monoclinic C₁₈H₁₄Cl₂N₂Pd (space group #15); r²SCAN+rVV10 shifted to the HSE06 gap; photon energy hν at the 1 per micron onset of direct absorption: 3.74 eV; calculated absorption onset relative to the band gap: 0.15 eV; photon energy hν at the 10 per micron onset of direct absorption: 3.98 eV; direct absorption coefficient at 589 nm: 0.00 per μm; photovoltaic efficiency limit of a 0.5 μm film from direct optical transitions: 0.5 %
orthorhombic Cs₃PO₃F₂ (space group #42); r2SCAN; shortest P–O bond length: 1.51 Å; shortest P–F bond length: 1.66 Å; shortest Cs–F bond length: 2.88 Å
Sc4GaSiO (space group Cmcm); r2SCAN; density of states at the Fermi level: 0.58 per eV per atom
triclinic C₁₅H₁₈N₂O (space group #1); r²SCAN+rVV10; N 2p electron count per atom (filled states): 3.4; occupied N 2p band centre relative to the VBM: -4.99 eV
triclinic RbZn₂(HPO₄)(PO₄) (space group #2); r2SCAN; Bader partial charge averaged over Rb sites: 0.91 e; Bader partial charge averaged over Zn sites: 1.41 e; Bader partial charge averaged over H sites: 0.66 e; Bader partial charge averaged over P sites: 3.88 e; Bader partial charge averaged over O sites: -1.52 e
triclinic Ni₁₃Pt₂ (space group #2); r2SCAN; formation energy: 0.04 eV per atom
tetragonal ScZr₂Zn (space group #139); r2SCAN; reflectance (λ = 450 nm): 51 %; reflectance (λ = 550 nm): 50 %; reflectance (λ = 633 nm): 57 %; reflectance (λ = 650 nm): 58 %
monoclinic Sr₂AlGe₂ (space group #12); r2SCAN; shear modulus G: 25.0 GPa; Young's modulus E: 62.3 GPa; Poisson's coefficient ν: 0.24; mass density: 4.25 g cm⁻³; bulk modulus under hydrostatic loading: 38.7 GPa; Ranganathan–Ostoja-Starzewski anisotropy index: 1.6